Crystal & Case & Functional & Remark & Result \\
\hline
elementary step *SiCl$_{2}$I → *SiCl$_{2}$ + *I on the Ni/Si-terminated (010) facet of NiSi in the cell setting with b < a < c & - & r2SCAN+rVV10//rev-vdW-DF2 & not checked against measurements & Δ$_{r}$E for separately adsorbed species -0.96 eV \\
Ge(110) with a monolayer of H (one on each outermost Ge atom) & etch step Br2(g) → Br (on a further Ge and a further Ge) + Br (on a further H), with the surface's Ge-Ge and Ge-H parted, which frees HBr (the first reaction of Br2 near the Ge-Ge back bond of (*Ge)(*GeH)2GeH), supercell cross-section 1.36 nm² & r2SCAN+rVV10 & - & scissile Br–Br bond length in the transition-state geometry 2.60 Å \\